{"formula": "ZrI2Cl", "sg": "Amm2", "case": "Br substituting for I (site 2 of 3), 1 in 16", "xc": "HSE06+D3(BJ)", "remark": "doubtful", "theoretical largest eigenvalue gap in the neighborhood of the Fermi level [eV]": 0.698}
{"formula": "In4GaAs4Sb", "sg": "I-4m2", "xc": "MACE-MPA-0 (machine-learned potential)", "arithmetic mean of the Voigt and Reuss shear moduli [GPa]": 20.70, "isotropic Young's modulus in the Voigt–Reuss–Hill (VRH) scheme [GPa]": 54.57, "elastic constant C11 [GPa]": 82.86, "elastic constant C12 [GPa]": 23.67, "elastic constant C13 [GPa]": 42.65, "elastic constant C33 [GPa]": 66.47}
{"formula": "Mg3Y3AuAgCu", "sg": "P3", "case": "neutral Cu-on-Mg antisite, 27-atom cell, from the pure elements", "xc": "PBEsol", "ΔEf [eV]": 0.40}
{"formula": "Ta2MoPd(110) surface", "sg": "P4/mmm", "case": "9.1 Å thick", "xc": "r²SCAN+SOC", "remark": "doubtful", "DOS near EF (about ±0.2 eV) [states/eV per atom]": 0.673}